orthorhombic-phase Hf₀.₅Zr₀.₅O₂ with TiN(111) top and bottom electrodes, La on Zr's site (2.5 Å into the orthorhombic Hf0.5Zr0.5O2 from the electrode's outer plane that the polarization points towards; nearest its centre are La at 0.0 Å, O at 2.3 Å and O at 2.4 Å) in a stack; PBEsol on r²SCAN geometries (remark: atoms' shifts narrowly missed their lab check; one small model of the interface; the stack's own moments are left out); initial-state Ti 2p binding-energy shift caused by the defect (one atom 3.6 Å from the defect's centre) 0.03 eV; initial-state Zr 3d binding-energy shift caused by the defect (one atom 3.6 Å from the defect's centre) 0.05 eV; initial-state Zr 3d binding-energy shift caused by the defect (one atom 3.7 Å from the defect's centre) 0.04 eV